First-principles data

* ZrZn (space group Pm-3m): r²SCAN mean Bader basin volume (Zr) 16.9 Å³, mean Bader basin volume (Zn) 19.8 Å³
* Cs<sub>2</sub>SnW<sub>3</sub>O<sub>12</sub> (space group C2, monoclinic): r²SCAN mean Bader basin volume (Cs) 36.4 Å³, mean Bader basin volume (Sn) 9.7 Å³, mean Bader basin volume (W) 8.8 Å³, mean Bader basin volume (O) 14.4 Å³
* K2TlInSe4 (space group I-4): r2SCAN+rVV10 mean Bader basin volume (K) 23.1 Å³, mean Bader basin volume (Tl) 26.1 Å³, mean Bader basin volume (In) 21.3 Å³, mean Bader basin volume (Se) 40.7 Å³
* Ba<sub>4</sub>BiI<sub>3</sub> (space group P2/c, monoclinic): r2SCAN+rVV10 mean Bader basin volume (Ba) 31.7 Å³, mean Bader basin volume (Bi) 60.7 Å³, mean Bader basin volume (I) 52.6 Å³